Simulation summary

orthorhombic Ga4Al2P3Sb3 (#25)
functional: DFT (LDA)
energy per atom referenced to the P-4m2-ordered phase with 44% unlike pairs: -0.131 meV per atom